Calculated properties

Formula; Case; Method; Remark; Result
(211) twin boundary of C11b MoSi2 with an interstitial H atom; one solute atom per 0.85 nm²; PBEsol; not checked against measurements; lowest segregation energy relative to an interstitial site in bulk MoSi2 (negative = favored) -0.78 eV
interstitial carbon atom at the commensurate interface between tetragonal MoSi2(110) and the Ta-terminated (0001) surface of WC-type TaN; one solute atom per 0.71 nm², matched at 4:9 surface cells, rotated by 0.1°, TaN strained by 2.8% and 2.5%; r2SCAN; "not checked against measurements; an idealized interface, with no sites tried inside the TaN"; lowest segregation energy relative to an interstitial site in bulk MoSi2 (negative = favored) -4.23 eV
interstitial O at the coincidence interface of tetragonal MoSi2(110) with Ru(0001); most stable interstitial site, one solute atom per 1.24 nm², matched at 7:19 surface cells, rotated by 4.2°, Ru strained by 1.6% and 1.3%; r2SCAN; "not checked against measurements; an idealized interface, with no sites tried inside the Ru"; segregation energy from the MoSi2 lattice interior, interstitial reference site (negative = stable segregation) -1.62 eV
interstitial O at the metastable form of the coincidence interface of tetragonal MoSi2(110) with O-terminated α-quartz SiO2(0001); one solute atom per 1.59 nm², matched at 9:7 surface cells, rotated by 19°, SiO2 strained by 4.4% and 4%; RPBE; "not checked against measurements; an idealized interface, with no sites tried inside the SiO2; the partner has distorted; the clean interface may be only metastable"; lowest segregation energy relative to an interstitial site in bulk MoSi2 (negative = favored) -5.00 eV